| Crystal | Symmetry | System | Theory | Remark | Result |
|---|---|---|---|---|---|
| Al2Mo3 | P4/mbm | at p = 10 GPa | DFT (PBEsol) | doubtful: two programs disagree under PBEsol | extinction coefficient at 589 nm 2.454 |
| Cu4Ti3Co | P4mm | using the CoNi3Cu4 cell parameters | DFT (r2SCAN) | doubtful: two programs disagree under PBEsol | extinction coefficient at 589 nm 3.930; extinction coefficient at 193 nm 2.377 |
| In3PAsSb | Pm | -3.6% axial strain along [100] at fixed cross-section | hybrid DFT (HSE06) | doubtful | extinction coefficient at 589 nm 0.518 |
| Lu2S3 | Pnma | - | rev-vdW-DF2 | doubtful | extinction coefficient at 589 nm 0.437 |
| As4Se2S3 | C2/c | -1.2% uniaxial strain along [100] | r2SCAN+D3(BJ) | doubtful | extinction coefficient at 589 nm 0.913 |
| Cd3MgSe2Te2 | Cmm2 | - | r2SCAN0 | doubtful | extinction coefficient at 589 nm 0.000 |
| SbAs3Se2Te4 | Pm | - | Hartree-Fock | doubtful | extinction coefficient at 589 nm 0.000 |
| SnY4GeSe2 | P2/m | - | DFT (r2SCAN) | doubtful: two programs disagree under PBEsol | extinction coefficient at 589 nm 1.728 |
| Zn17Y2 | R-3m | under biaxial strain of +2.4% in the (0001) plane | DFT (r2SCAN) | doubtful | extinction coefficient at 589 nm 4.319 |
| ordered ZnSe0.125Te0.875 | Pmm2 | +2.4% [100]/[001] shear strain | TPSSh | doubtful | extinction coefficient at 589 nm 0.064; extinction coefficient at 193 nm 2.160 |
| InHf4C3 | P63/mmc | - | DFT (r2SCAN) | doubtful: two programs disagree under PBEsol | extinction coefficient at 589 nm 2.786 |
| P4Se2S3 | C2/c | - | HSE06+D3(BJ) | doubtful | extinction coefficient at 589 nm 0.354 |
| ordered W0.75Mo0.25O3 | I4mm | uniaxial [100] strain of -1.2% | DFT (PBEsol) | doubtful | extinction coefficient at 589 nm 0.515 |
| Os2PO5 | I41/amd | - | DFT (PBEsol) | - | extinction coefficient at 589 nm 1.203; refractive index at 193 nm 2.644; extinction coefficient at 193 nm 0.702 |
| In4Al2Sb3As3 | P-4m2 | -2.4% biaxial strain in the (001) plane | DFT (PBEsol) | doubtful | extinction coefficient at 589 nm 1.171 |
| Al4N2AsSb | P-4m2 | using the Ga4N2AsSb cell parameters | DFT (PBEsol) | - | extinction coefficient at 589 nm 0.880; refractive index at 193 nm 1.721; extinction coefficient at 193 nm 2.141 |
| Tl4CdHgTe4 | P2/m | - | DFT (LDA) | doubtful | extinction coefficient at 589 nm 2.514 |
| CoTiSi | Pnma | - | DFT (r2SCAN) | doubtful: two programs disagree under PBEsol | extinction coefficient at 589 nm 3.341 |
| HgCdTl4Si2Te8 | P-42m | - | SOGGA11-X | doubtful | extinction coefficient at 589 nm 0.000 |
| BaHfAs2O8 | P-3m1 | on the lattice of BaHfP2O8 | SCAN | - | extinction coefficient at 589 nm 0.000 |
| CuAg3S2 | I41/a | under biaxial strain of -1.6% in the (001) plane | DFT (r2SCAN) | doubtful | extinction coefficient at 589 nm 0.548 |
| Au2CdGeS4 | Pmn21 | - | PBE0 | doubtful | extinction coefficient at 589 nm 0.000 |
| Sr2Ca2AsBiO | I4mm | +3% biaxial strain in the (110) plane | hybrid DFT (HSE06) | doubtful | extinction coefficient at 589 nm 0.194 |
| Nb3Ta5 | P4/mmm | on the lattice of V3Ta5 | r2SCAN-L | doubtful | extinction coefficient at 589 nm 2.941 |